At the r²SCAN+rVV10 level, an unsupported 8-cation-layer (101) slab cleaved from ferroelectric o-HfO2 (Pca21) (polar axis [001], F-substituted surfaces, 2 O per 36 Å² on each face exchanged for 2 F apiece) (remark: not checked against measurements; it may have no barrier to the lower form; only metastable) shows a cation interlayer distance d_7,8, counted from the positive polar face of 1.731 Å.

At the r²SCAN+rVV10 level, a free-standing (101) film of 8 cation layers cut from polar orthorhombic (Pca21) ZrO2 (polar axis c, at -1.5% biaxial strain, bare, faces named by its polarization as cut) (remark: not checked against measurements; the film left that phase as it relaxed, and what it became depends on the search) shows a cation interlayer distance d_7,8, counted from the positive polar face of 1.581 Å.

At the r²SCAN+rVV10 level, an isolated slab with 8 metal-atom layers built from bulk P42/nmc Hf0.5Zr0.5O2 in the (112) orientation (indexed on a 3.6 × 3.6 × 5.2 Å cell, Hf and Zr in alternate planes, with 1 × (3 O replaced by 2 N) on each face per 37 Å² cell) (remark: not checked against measurements; it may have no barrier to the lower form; only metastable) shows a d_7,8 (cation layers numbered from the higher-E_vac surface) of 1.423 Å.